crystal, system, theory, remark, force pulling the departing fragment back (at 123.71 fs) [eV/Å], force pulling the departing fragment back (at 193.58 fs) [eV/Å], force pulling the departing fragment back (at 243.68 fs) [eV/Å], force pulling the departing fragment back (at 284.27 fs) [eV/Å], force pulling the departing fragment back (at 380.06 fs) [eV/Å]
"(-111) facet of monoclinic HfO2, bare before replacement of O by 2 Cl at 3.1 nm⁻²", "recoil ejection of Hf from the surface, kick along the outward normal to the Hf atom, which has 4 Hf-O and 2 Hf-Cl bonds to the surface and lies 2.33 Å below the highest atom, 1.31 nm² cell at 0 K, one trajectory after a recoil of 21.91 eV, the departing fragment being the kicked atoms with any ligands that hung on them, less any that have broken away", r²SCAN molecular dynamics, "may be off, as the trajectory didn't conserve energy well", 4.74, -3.04, -1.41, 3.89, 2.86